Computed values

Calculations on the (0 1 0) surface of PdAuSn<sub>8</sub> in C222 (slab thickness = 17.3 Å) with GGA-PBEsol yield a mean distance to the nearest neighbour of 2.777 Å, a distance between the film's outermost nuclei of 14.27 Å and a shortest distance between two atoms of 2.735 Å.
With GGA-PBE, we obtain for the (1 1 0) surface of indium nitride in F-43m (slab thickness = 14.3 Å) a mean distance to the nearest neighbour of 2.157 Å, a distance between the film's outermost nuclei of 12.61 Å and a shortest distance between two atoms of 2.086 Å.
Calculations on the (1 1 0) surface of MgCdS<sub>2</sub> in P4/mmm (slab thickness = 10.6 Å) with GGA-PBEsol yield a mean distance to the nearest neighbour of 2.595 Å, a distance between the film's outermost nuclei of 8.297 Å and a shortest distance between two atoms of 2.500 Å.
With GGA-PBE, we obtain for the (11-20) surface of 4H-zinc sulfide (slab thickness = 5.8 Å) a mean distance to the nearest neighbour of 2.294 Å, a distance between the film's outermost nuclei of 4.111 Å and a shortest distance between two atoms of 2.264 Å.